Simulation summary

Si dangling bond (backed by two Si and one O) with added O near the interface of HfO2/SiO2 on Si(001), top interface SiO2/Si(001), no. 1, 0.6 Å on the Si side
functional: HISS
remark: one site in one model; the site was built around H, so may be tight; a lower structure may be missing; not checked against measurements
binding energy (positive if bound) relative to a free O atom (charge 0 before and after): 5.01 eV